{"formula": "gas-phase dissociative ionization e⁻ + Hf(NMe2)3(OMe) → Hf(NMe2)3⁺ + OCH3 + 2 e⁻", "xc": "ωB97M-V//ωB97X-D3(BJ)", "remark": "not checked against measurements", "thermochemical threshold at 0 K [eV]": 10.53}
{"formula": "gas-phase ion-pair formation e⁻ + SiHEt2 → SiEt2⁺ + H⁻ + e⁻", "xc": "B2GP-PLYP-D3(BJ)//ωB97X-D3(BJ)", "remark": "not checked against measurements", "thermochemical threshold at 0 K [eV]": 9.75}
{"formula": "gas-phase ion-pair formation e⁻ + Rh(C4H6) → Rh⁻ + 1,3-C4H6⁺ + e⁻", "case": "ligand: butadiene", "xc": "B2GP-PLYP-D3(BJ)//ωB97X-D3(BJ)", "remark": "not checked against measurements; an atom's spin-orbit lowering may be too small", "thermochemical threshold at 0 K [eV]": 10.01}
{"formula": "electron-impact dissociative attachment of TaCl4(O2CH) gas forming TaCl3(O2CH) and Cl⁻", "xc": "B2GP-PLYP-D3(BJ)//ωB97X-D3(BJ)", "remark": "not checked against measurements", "thermochemical threshold at 0 K [eV]": 0.46}
{"formula": "gas-phase dissociative ionization e⁻ + Ru(CO)3(PMe3) → Ru(CO)2(PMe3)⁺ + CO + 2 e⁻", "xc": "ωB97M-V//ωB97X-D3(BJ)", "remark": "not checked against measurements; far from the other functionals", "thermochemical threshold at 0 K [eV]": 7.83}
{"formula": "gas-phase dissociative electron attachment e⁻ + InMe2(Me-amd) → InMe2 + Me-amd⁻", "case": "Me-amd: N,N'-dimethylacetamidinato", "xc": "B2GP-PLYP-D3(BJ)//ωB97X-D3(BJ)", "remark": "not checked against measurements", "thermochemical threshold at 0 K [eV]": 2.01}
{"formula": "dissociative electron capture by Rh(NH2)3 in the gas phase giving Rh(NH2)2 + NH2⁻", "xc": "CCSD(T)//ωB97X-D3(BJ)", "remark": "not checked against measurements", "thermochemical threshold at 0 K [eV]": 2.26}
{"formula": "gas-phase dissociative electron attachment e⁻ + TaEtCl4 → TaEtCl3⁻ + Cl", "xc": "r²SCAN-D4//ωB97X-D3(BJ)", "remark": "not checked against measurements; a ground state's spin is unsure", "thermochemical threshold at 0 K [eV]": 2.70}
{"formula": "electron-impact dissociative attachment of GeOF gas forming GeF and O⁻", "xc": "PBE0-D3(BJ)//ωB97X-D3(BJ)", "remark": "not checked against measurements", "thermochemical threshold at 0 K [eV]": 2.61}
{"formula": "dipolar dissociation (DD) channel e⁻ + FCN → F⁻ + [CN]⁺ + e⁻ (gas phase)", "case": "parent molecule: cyanogen fluoride", "xc": "CCSD(T)//ωB97X-D3(BJ)", "remark": "not checked against measurements", "thermochemical threshold at 0 K [eV]": 15.84}
{"formula": "the gas-phase dissociative ionization e⁻ + HfCl(OH) → HfCl + OH⁺ + 2 e⁻", "xc": "PBE0-D3(BJ)//ωB97X-D3(BJ)", "remark": "not checked against measurements; the spin-orbit correction may lower a closed shell slightly too much", "thermochemical threshold at 0 K [eV]": 18.55}
{"formula": "gas-phase dissociative ionization e⁻ + Hf(OMe)3(SMe) → Hf(OMe)3 + SMe⁺ + 2 e⁻", "xc": "r²SCAN-D4//ωB97X-D3(BJ)", "remark": "not checked against measurements", "thermochemical threshold at 0 K [eV]": 12.84}
{"formula": "gas-phase dissociative electron attachment e⁻ + HfCp2(OMe)2 → HfCp2(OMe) + OCH3⁻", "xc": "PBE0-D3(BJ)//ωB97X-D3(BJ)", "remark": "not checked against measurements", "thermochemical threshold at 0 K [eV]": 2.70}
{"formula": "gas-phase dissociative ionization e⁻ + MoCp2H2 → MoCp2H + H⁺ + 2 e⁻", "xc": "B2GP-PLYP-D3(BJ)//ωB97X-D3(BJ)", "remark": "not checked against measurements", "thermochemical threshold at 0 K [eV]": 16.46}
{"formula": "dipolar dissociation (DD) channel e⁻ + CoBr(CO) → Br⁻ + [Co(CO)]⁺ + e⁻ (gas phase)", "xc": "PBE0-D3(BJ)//ωB97X-D3(BJ)", "remark": "not checked against measurements", "thermochemical threshold at 0 K [eV]": 7.73}
{"formula": "dissociative ionization of gaseous CFBr into CF + Br⁺ + 2 e⁻ by electron impact", "xc": "B2GP-PLYP-D3(BJ)//ωB97X-D3(BJ)", "remark": "this method's mean absolute error is over its lab check's limit", "thermochemical threshold at 0 K [eV]": 14.24}